wurtzite zinc oxide, N$_\text{O}$-Cu$_\text{Zn}$ complex, charge +3, spin 1/2, about Cs symmetry, nucleus: Zn with 3 O at 1.91 Å, 3.16 Å from the atom with the most spin, mean of 2 alike by hybrid DFT (HSE06) (remark: may be spin-contaminated) -> quadrupole coupling eQVzz/h of ⁶⁷Zn 53.2 MHz, field-gradient asymmetry η 0.03, net spin on the atom (in its Voronoi cell) 0.012 electrons, net s spin on the atom (in its PAW sphere) 0.001 electrons, net p spin on the atom (in its PAW sphere) 0.004 electrons, net d spin on the atom (in its PAW sphere) 0.004 electrons